First-principles data

| Compound | Space group | Case | Functional | Result |
|---|---|---|---|---|
| Sc2Mn3Si | No. 5 | (001) slab | r2SCAN | work function 3.82 eV |
| NaFe3O5 | F23 | - | r²SCAN+U | density 3.53 g/cm³; energy above competing phases 157 meV/atom |
| Bi2Mo3O12 | P21/c | - | r²SCAN+rVV10 | net moment 0.00 μB/atom |
| YZr4O9 | No. 1 | (10-1) slab | r2SCAN | surface energy 0.95 J/m2 |
| Ti3SiO6 | No. 2 | - | r²SCAN+U | volume 10.9 Å³/atom |
| La2Ni2O5 | No. 15 | - | r²SCAN+U | shear modulus 41 GPa; Young's modulus 111 GPa |
| Mn2BeAl | No. 216 | - | r2SCAN | energy of formation -0.11 eV/atom |
| RhAu3Sb2 | No. 1 | - | r²SCAN+rVV10 | density 13.14 g/cm³; energy above competing phases 59 meV/atom; cohesive energy 4.00 eV/atom; states at Fermi level 0.24 per eV per atom |